First-principles data

Formula, Symmetry, Method, Result
CaNbO3(OH), P21, r²SCAN, cell volume per atom 11.6 Å^3/atom
Rb2Se2S, "Cmc21, no. 36", DFT-LDA, 1/α at 30.4 nm (TDDFT) 74.3 nm; 1/α at 58.4 nm (TDDFT) 11.2 nm; reflectance at a wavelength of 30.4 nm from time-dependent density functional theory 0.37 %; reflectance at a wavelength of 58.4 nm from time-dependent density functional theory 6.4 %; α⁻¹(30.4 nm)/α⁻¹(58.4 nm) 6.6
Na3HSe, Pm-3m, r2SCAN+rVV10, net magnetic moment μ 0.00 Bohr magnetons per atom
Y2PtAg, Fm-3m, r²SCAN, E_f -0.81 eV/atom